| formula | space group | theory | mean atomic volume [Å³/atom] |
|---|---|---|---|
| Ba2CaS3 | #164 | PBEsol | 28 |